the reaction Ru(EtCp)(dmpd)* → Ru(cyclo[C(CHCH3)CHCHCHCH])(dmpd)* + H* on Ru(0001), dmpd: 2,4-dimethylpentadienyl / RPBE//rev-vdW-DF2 (remark: an adsorbed state has a lower form, perhaps behind a barrier; the reactant is unbound in this method, so this means little) / intrinsic activation energy of the surface step, from the adsorbed reactant 0.55 eV
gas-phase dissociative electron attachment e⁻ + WO2(OMe)2 → WO2(OMe)⁻ + OCH3 / B2GP-PLYP-D3(BJ)//ωB97X-D3(BJ) (remark: not checked against measurements) / 0 K thermochemical threshold energy 2.76 eV
single B atom on freestanding pristine hexagonal 2L-SiO2 / HSE06-D3(BJ) on r2SCAN+rVV10 geometries (remark: r2SCAN+rVV10 missed the one such barrier measured; partly strain, at r2SCAN+rVV10's lattice constant) / activation barrier for migration from the landing site through the 2D layer 0.23 eV / transition-state energy ETS for penetration (isolated-atom reference) 0.01 eV / barrier to pass through the sheet from its deepest site 0.38 eV
gaseous MoCl, name: molybdenum monochloride / ωB97X-D3(BJ) / d(Mo–Cl) 2.291 Å